GaPt6Nb (P4/mmm), neutral antisite Pt on the Ga sublattice, 32-site supercell, all Δμ = 0 relative to the elemental phases; MS-B86bl (remark: doubtful: it includes the strain energy of another functional's geometry); formation energy: 1.80 eV
MoWNbS6 (P3m1), neutral antisite S on the W sublattice, 36-site supercell, all Δμ = 0 relative to the elemental phases; r2SCAN+SOC (remark: doubtful: it includes the strain energy of another functional's geometry); formation energy: 6.50 eV